First-principles data

gas-phase reaction BH2F → BF + H2 by r2SCAN-D4//PBE0-D3(BJ) (remark: not checked against measurements) => heat of reaction, ΔH, at 298 K 223.4 kJ/mol
gas-phase reaction Se(OtBu)2 + H2O → Se(OH)(OtBu) + tBuOH by r2SCAN-D4//PBE0-D3(BJ) (remark: not checked against measurements) => ΔrH(298 K) 14.5 kJ/mol
gas-phase ligand exchange MoH2Cp2 + SiH2I2 → MoHCp2I + SiH3I by ωB97M-V//ωB97X-D3(BJ) (remark: not checked against measurements) => reaction enthalpy ΔHr (298 K) -11.5 kJ/mol, ΔG of reaction at 100 °C and 1 bar -10.1 kJ/mol, ΔG of reaction at 200 °C and 1 bar -9.5 kJ/mol, ΔG of reaction at 300 °C and 1 bar -8.9 kJ/mol, ΔG of reaction at 400 °C and 1 bar -8.2 kJ/mol
the gas-phase ligand exchange MoO2F2 + SiH2Cl2 → MoH(O)2F + SiHCl2F by PBE0-D3(BJ)//ωB97X-D3(BJ) (remark: not checked against measurements) => reaction enthalpy ΔHr (298 K) -13.0 kJ/mol
gas-phase reaction TaCl4(OiPr) → TaHCl4 + Me2CO by ωB97M(2)//PBE0-D3(BJ) (remark: not checked against measurements) => ΔrH(298 K) 214.5 kJ/mol
gas-phase reaction IrF4 → IrF3 + F by RPBE//PBE0-D3(BJ) (remark: not checked against measurements) => heat of reaction, ΔH, at 298 K 393.0 kJ/mol
gas-phase reaction Al(C2H5)Cl2 → Al(CH2)Cl2 + CH3 by optB88-vdW//PBE0-D3(BJ) (remark: not checked against measurements) => heat of reaction, ΔH, at 298 K 337.8 kJ/mol
gas-phase reaction AlH2(CH2CHCH2) → AlH + CH3CHCH2 by r2SCAN+rVV10//PBE0-D3(BJ) (remark: the same calculation in ωB97M-V missed its lab check) => heat of reaction, ΔH, at 298 K 168.9 kJ/mol